Simulation summary

formula & symmetry & case & theory & conduction-band effective mass [m₀] \\
\hline
TlGaO₂ & Ima2 & carriers: electrons & HSE06 with spin-orbit coupling where it matters & 0.49 \\
ZnInNS & R3m & carriers: electrons & HSE06 with spin-orbit coupling where it matters, over all directions & 0.16 \\